* intermetallic Mn<sub>3</sub>ReAl<sub>2</sub> (Amm2): MACE-MPA-0 (machine-learned potential) energy of formation -0.26 eV/atom
* calcium iridium indium germanide Ca<sub>2</sub>Ir<sub>4</sub>InGe<sub>3</sub> (P-4m2), As atom occupying a Ge lattice site (As<sub>Ge</sub>) (4-fold site), 6.67% As doping: r2SCAN density of states within about 0.4 eV of the Fermi level 0.388 states/eV per atom
* niobium rhodium arsenide NbRhAs<sub>2</sub> (Pnma), (100) surface, 8.5 Å thick film: HSE06 calculated band gap 0.00 eV
* rubidium palladium hydride Rb<sub>2</sub>PdH<sub>6</sub> (Fm-3m): r2SCAN calculated widest gap near the Fermi level 3.839 eV, calculated gap between filled and empty levels 3.839 eV
* intermetallic Sc<sub>8</sub>Hf<sub>2</sub>Zr(001) (P-1), 13.7 Å thick film: r2SCAN density of states within about 0.2 eV of the Fermi level 1.473 states/eV per atom
* Hg4SSe2Te (P1): r2SCAN lattice constant a 4.400 Å, lattice constant b 7.592 Å, lattice constant c 7.623 Å
* MgY3Ir3Zn2 (Amm2): r2SCAN energy of formation -0.73 eV/atom
* indium gallium arsenide InGa<sub>4</sub>As<sub>5</sub> (Cm), (010) surface, 8.1 Å thick film: PBEsol surface energy 0.63 J/m2